(101) surface of α-cristobalite SiO2 with a single-silanol density of 4.9 nm⁻², C atom (in C3H7Cl3MoO; bonded to H, O and 2 C) of the adsorbed product of the step O-MoCl4* + iPrOH → O-MoCl3(OiPr)* + HCl (earlier: MoCl5 binds at O-H and loses Cl as HCl), coverage 0.61 per nm² / r²SCAN on r²SCAN+rVV10 geometries (remark: the product may have lower forms) / ground-state Bader charge of C 0.46 e / Bader charge of C with the core hole (hole charge included) -0.54 e / screening electrons gained by the adsorbate with the core hole (Bader count, which overstates charge transfer) 0.16
bare Ru(0001), C atom (in C2H6ClSi; bonded to 3 H and Si, and to Ru of the surface) of reacted SiMe2Cl2 (split into C2H6ClSi (on Ru) and Cl (on Ru)), coverage 0.99 per nm² / r²SCAN on r²SCAN+rVV10 geometries (remark: other products may be lower) / ground-state Bader charge of C -0.79 e / Bader charge of C with the core hole (hole charge included) -1.40 e / screening electrons gained by the adsorbate with the core hole (Bader count, which overstates charge transfer) 0.65